First-principles data

When CaFe<sub>4</sub>Sb<sub>12</sub> skutterudite is calculated with PBE, the net magnetization is 0.12 μ_B/atom.

When monoclinic Co3 Ir1 Rh2 [Cm] (+6.75% [010]/[001] shear strain) is calculated with LDA, the net magnetization is 0.83 μ_B/atom.

We ran HSE06 on hexagonal Mn2 S1 Te1 [P-6m2] and found that its net magnetization is 0.00 μ_B/atom.

When rhombohedral B2 O7 Sr1 V2 [R32] is calculated with r2SCAN, the net magnetization is 0.00 μ_B/atom.

We ran PBE+D3(BJ) on trigonal S1 Te1 V1 [P-3m1] and found that its net magnetization is 0.21 μ_B/atom.

We ran PBE+U on cubic Co1 Eu4 In1 [F-43m] and found that its net magnetization is 4.82 μ_B/atom.

We ran WC on L12 Fe<sub>3</sub>Al (ferromagnetic (111) planes stacked antiferromagnetically) and found that its net magnetization is 0.00 μ_B/atom. In the lab, Fe3Al (Fm-3m) shows a saturation moment per atom of 1.3 μB.

When Rb2VOF5 [Cmcm] is calculated with PBE+U, the net magnetization is 0.00 μ_B/atom.

When L12 FeNi3 [Pm-3m] (+0.5% uniaxial strain along [111]) is calculated with PBE, the net magnetization is 1.19 μ_B/atom. When unstrained FeNi3 (Cu3Au type, Pm-3m) is measured, the saturation moment per atom is 1.2 μB (0 K, ordered state).

We ran PBEsol on tetragonal O6 Ru1 Sr2 Ti1 [P4/mmm] (at 1.5 gigapascals) and found that its net magnetization is 0.05 μ_B/atom.

We ran r2SCAN+rVV10 on monoclinic Cd1 Cl4 Ni1 [C2/m] (+2.4% uniaxial deformation along [010], cell otherwise fixed) and found that its net magnetization is 0.33 μ_B/atom.

When monoclinic Fe1 Nb1 O2 S2 [Pm] (at 8 gigapascals) is calculated with TPSS, the net magnetization is 0.17 μ_B/atom.

We ran PBE on monoclinic Co4 Cu2 Ni1 Pt1 [P2/m] and found that its net magnetization is 0.95 μ_B/atom.

We ran LDA on CrSe2 [P-3m1] and found that its net magnetization is 0.72 μ_B/atom.

When La3FeAl2O9 [P4/mmm] is calculated with PBEsol, the net magnetization is 0.16 μ_B/atom.

When Cu2CoSnSe4 [Fmm2] (+1.5% uniaxial strain along [001]) is calculated with PBEsol, the net magnetization is 0.00 μ_B/atom.